Simulation summary

Task: estimate the DFT (PBEsol) result for Ca12SiGe3O4 (space group Pmm2).
Answer: E_mix (ref. Ca3SiO and Ca3GeO, both Imma) 0.012 meV/atom